KNa2P (space group Pmmn) was studied in GGA-PBEsol (remark: doubtful: the gap is so narrow that the bands may be inverted), where its harmonic mean of the directional hole effective masses equals 0.224 m_e.